MACE-MPA-0+D3(BJ) (machine-learned potential) gives an As-for-Se substitution (As_Se) in 2H-WSe2 in P6_3/mmc, hexagonal (+4.5% (0001) epitaxial strain, dopant fraction 1/16) a substitution energy of 1.02 eV. PET-OMat-S (machine-learned potential) predicts that a Ga-for-Al substitution (Ga_Al) (next to 9 Al and 3 Mo) in Al10 Mo1 Nb1 in R-3, rhombohedral (site fraction 1/40) has a substitution energy of 0.31 eV. MACE-MPA-0 (machine-learned potential) gives P substituting for Se (site 2 of 2) in HfSSe in R3m (1 in 8) a substitution energy of 1.86 eV. PBE gives I substituting for Se in NaLaOSe in R3m (1 in 13) a substitution energy of 1.40 eV. PET-OMAD-S (machine-learned potential) predicts that an Al-for-In substitution (Al_In) in Au1 Ga1 In1 in F-43m, cubic (site fraction 1/8) has a substitution energy of -0.37 eV. r2SCAN+D4 predicts that a N-for-O substitution (N_O) in montroydite (HgO) in Pnma, orthorhombic (site fraction 1/16) (remark: doubtful: it includes the strain energy of another functional's geometry) has a substitution energy of 3.51 eV. PET-MAD-S 1.6 (machine-learned potential) gives W substituting for Nb in Ta2NbC3 in P-3m1 (1 in 4) a substitution energy of 1.83 eV. PBE predicts that Ga substituting for Cd in CdZn3SO3 in Pm (under +1.5% of biaxial strain in the (001) plane (on the ordered crystal's own axes), 1 in 4) (remark: doubtful: it includes the strain energy of another functional's geometry) has a substitution energy of -0.50 eV. PBE+D3(BJ) gives a Cl-for-Se substitution (Cl_Se) in β-AuSe (site fraction 1/18) a substitution energy of 0.26 eV. PET-OMAD-S (machine-learned potential) predicts that a Bi-for-Ge substitution (Bi_Ge) in C3 Ge1 Si4 in Cmm2, orthorhombic (1 in every 4, with -3% equibiaxial strain parallel to (110) in the ordered crystal's frame) has a substitution energy of 3.60 eV. PET-OMAD-S (machine-learned potential) gives a Bi-for-Sn substitution (Bi_Sn) in Pb3 Sn1 Te4 in R3m, rhombohedral (site fraction 1/4) a substitution energy of 0.35 eV. AM05 gives a Ta-for-Ti substitution (Ta_Ti) in half-Heusler TiPtSn in F-43m, cubic (site fraction 1/8) (remark: doubtful: it includes the strain energy of another functional's geometry) a substitution energy of 1.63 eV.